Task: estimate the r2SCAN+SOC result for Ga4SeSTe4 [P1] (remark: doubtful: it includes the strain energy of another functional's geometry).
Answer: E_form -0.51 eV/atom